Computed values

Calculations on Bi<sub>4</sub>Sc<sub>4</sub>Te<sub>3</sub>Se [I4mm, No. 107] with PET-MAD-S 1.6 (machine-learned potential) (remark: doubtful: the cell and its end members may not have kept one structure) yield a mixing energy relative to ScBiTe and ScBiSe in the P4/nmm structure of 10.63 meV/atom.